Within scalar-relativistic r2SCAN, an isolated pair of neutral Sr and Nb atoms (lowest electronic state found, positive if the Nb end is positive) is found to have a dipole moment (1.3 Å apart) of -0.06 D, a dipole moment (1.4 Å apart) of -0.35 D, a dipole moment (1.5 Å apart) of -0.62 D, a dipole moment (1.6 Å apart) of -1.08 D, a dipole moment (1.8 Å apart) of -2.01 D and a dipole moment (2 Å apart) of -3.59 D.
Within r2SCAN+rVV10, the reaction HfCl4 → HfCl3* + Cl* at a full inhibitor layer of butylphosphonic acid (bound by BuPO3H2 → PC4H10O3* + ½ H2; 5.7 per nm²) on clean Ru(0001) surface (1.57 nm² cell) (remark: not checked against measurements; a higher saddle may lie on the way; an inhibitor lifts off the surface, over an unknown barrier; from a constrained structure, not a true saddle; includes a rearrangement of the surface; the inhibitors move aside, over an unknown barrier; the reference layer relaxed to a lower form) is found to have a transition-state energy (relative to the separated reactants) of 1.91 eV, an activation barrier (from the adsorbed state) of 2.34 eV and a shift of the transition-state energy by the inhibitor (inhibited less uninhibited surface, each at its best site) of 4.73 eV.
The reaction C3H9Si* + H2O → C3H10OSi + H* at a full inhibitor layer of (dimethylamino)trimethylsilane (bound by SiMe3(NMe2) → SiC3H9* + C2H6N*; 1.3 per nm²) on pristine C54-TiSi2(001) (1.57 nm² cell) was studied in r2SCAN+rVV10 (remark: the slab has a lower form), where its lower bound on the transition state's imaginary frequency equals 1292 cm-1 and its zero-point correction to the transition-state energy (relative to the separated reactants) equals -0.07 eV.
A Zn atom (bonded to 4 O; 2.64 Å from the defect) at interstitial H (charge -1; as H on metal; nearest metals In at 1.8 Å, In at 1.9 Å, Zn at 2.6 Å, Ga at 2.8 Å and In at 3.4 Å) in amorphous InGaZnO4 of low density (5.24 g/cm³) was studied in HSE06 on r2SCAN geometries (remark: such values missed their lab check; a learned potential made the glass; usually not the lowest form at this charge; includes a lasting rearrangement of the glass), where its quadrupole coupling C_Q of ⁶⁷Zn equals 19.7 MHz.
Within r2SCAN+rVV10, an inhibitor layer of dichlorodimethylsilane (bound by SiMe2Cl2 → SiC2H6* + 2 Cl*) on clean W(110) surface (1.48 nm² cell, 0.7 molecules per nm²) (remark: its electronic state is in doubt) is found to have a fraction of the surface covered by the molecules' van der Waals spheres of 0.30, a diameter of the widest opening of 6.2 Å and a mean height of the molecules' top atoms above the surface of 4.1 Å.
Within HISS, a near-interfacial In DB backed by one O and two P in the HfO2/InP(001) heterostructure (In-terminated substrate) (0.9 Å into the InP from interface 2, the lower cation-terminated (001) face of InP against HfO2, total charge 0, reaction: In• + H2 → In-H + H) (remark: one path at one site in one model; the dangling bond's spin starts on another atom; the released atom ends up bonded, not free; not checked against measurements) is found to have a forward barrier of 1.94 eV, a reverse barrier of 0.82 eV and a reaction energy (final less initial state) of 1.13 eV.
P on Si's site next to interstitial H in 4H-SiC (P63mc) (4H polytype, charge +1, spin 1/2, on the hexagonal site of Si, about C3v symmetry, nucleus: C with 1 P at 1.77 Å and 3 Si at 1.92 to 1.93 Å, 1.77 Å from the atom with the most spin, mean of 3 alike) was studied in r2SCAN on HSE06 geometries (remark: this charge is never the stable one), where its net spin on the atom (in its Voronoi cell) equals 0.043 electrons.
Si5H12 adsorbed on the α-cristobalite SiO2 (101) surface (4.9 single silanols nm⁻²) (coverage 0.61 per nm², intact) was studied in r2SCAN+rVV10, where its shortest nonbonded distance from adsorbate Si to surface O equals 3.36 Å.
Ni on Zr's site in monoclinic ZrO2 (P21/c) was studied in r2SCAN with HSE06 band edges (remark: this method missed its lab check on levels), where its zero phonon line (electron capture at charge -1) equals 3.33 eV, its relaxation energy (electron capture at charge -1) equals 1.01 eV, its mean phonon energy (electron capture at charge -1) equals 69 meV, its lower bound on the Huang Rhys factor (electron capture at charge -1) equals 14.6, its classical barrier to nonradiative capture (electron capture at charge -1) equals 1.32 eV and its emission width at 300 K (electron capture at charge -1) equals 0.67 eV.
Within B2GP-PLYP-D3(BJ)//ωB97X-D3(BJ), gas-phase negative ion formation via e⁻ + CCl3Br → CCl2Br + Cl⁻ (remark: not checked against measurements) is found to have a thermochemical threshold energy at 0 K of -0.70 eV.
A Xe atom (no bond to the surface) of reacted XeF2 (split into Xe (with no bond to the surface) and 2 × F (on Al)) on Al2O3 (amorphous, 7.2 surface F per nm²) (coverage 0.90 per nm²) was studied in PBEsol ΔSCF on r2SCAN+rVV10 geometries (remark: not checked against measurements; one small patch, and a learned potential made the glass; the surface is metastable, as it has a lower form; other products may be lower), where its core-level Xe 3d5/2 binding-energy shift (relative to Xe bonded to 2 F in gaseous XeF2) equals -3.67 eV.
Within r2SCAN, Al in place of Sc at the Σ11 (113)[1-10] symmetric tilt boundary of an L1_2 Al3Sc bicrystal (substituting for Sc 2.6 Å from the boundary plane, one antisite atom per 1.11 nm²) (remark: not checked against measurements) is found to have a segregation energy from a substitutional site in bulk Al3Sc (negative if bound) of -0.07 eV.
Within ωB97X-D3(BJ), gaseous TaCl4 (name: tantalum tetrachloride) is found to have a zero-point energy of 0.133 eV, a lowest harmonic wavenumber of 72 cm-1 and a highest harmonic wavenumber of 417 cm-1.
Within scalar-relativistic r2SCAN, the isolated neutral B–Cl diatomic system (lowest electronic state found, head-on collision, by centre-of-mass energy) (remark: not checked against measurements) is found to have a distance of closest approach (at 1000 eV) of 0.2893 Å and a distance of closest approach (at 3000 eV) of 0.1617 Å.
Within RPBE//r2SCAN+rVV10, the reaction IiPr → C9H15N2* + H* (by C-H scission, on the surface's metal atoms; IiPr = 1,3-diisopropylimidazol-2-ylidene) on pristine TiN(100) (1.16 nm² cell) (remark: r2SCAN+rVV10 missed its lab check on barriers; crowded by its periodic images) is found to have an activation barrier (from the adsorbed state) of 1.92 eV.
Within transition-state theory on optB88-vdW//r2SCAN+rVV10, tetrakis(tert-butoxo)hafnium adsorbed on a full inhibitor layer of butanethiol (bound by BuSH → C4H9S* + ½ H2; 6.1 per nm²) on clean Cu(111) surface (1.48 nm² cell) (remark: not checked against measurements; with estimated vibrations) is found to have a log10 of the rate constant of molecular desorption in s⁻¹ (150 °C) of 11.4.